Calculated properties

Within transition-state theory on r2SCAN+rVV10, the reaction O-H* + SnMe(NMe2)3 → O-Sn(NMe2)3* + CH4 (first ligand exchange) on α-cristobalite SiO2(101) with 4.9 single silanols per nm² (1.63 nm² cell) (remark: this method missed its lab check on barriers; a barrierless path may exist) is found to have a base-10 log of the elementary-step rate constant, in s⁻¹, from the adsorbed initial state at 100 °C of -4.4, a base-10 log of the elementary-step rate constant, in s⁻¹, from the adsorbed initial state at 200 °C of -0.8, a base-10 log of the elementary-step rate constant, in s⁻¹, from the adsorbed initial state at 300 °C of 1.6 and a base-10 log of the elementary-step rate constant, in s⁻¹, from the adsorbed initial state at 400 °C of 3.3. The reaction N-Si(NCO)3* + NH3 → N-Si(NCO)2(NH2)* + HNCO (co-reactant's ligand exchange; following N-H* + Si(NCO)4 → N-Si(NCO)3* + HNCO; the grafted Si is bonded to one NH of the surface) on β-Si3N4(0001) (NH2: 6.0/nm², NH: 6.0/nm²) (cell area 1.50 nm²) was studied in transition-state theory on r2SCAN+rVV10 (remark: this method missed its lab check on barriers; a higher saddle may lie on the way; the products lie above the transition state), where its base-10 log of the elementary-step rate constant, in s⁻¹, from the adsorbed initial state at 300 °C equals 7.0 and its base-10 log of the elementary-step rate constant, in s⁻¹, from the adsorbed initial state at 400 °C equals 7.6.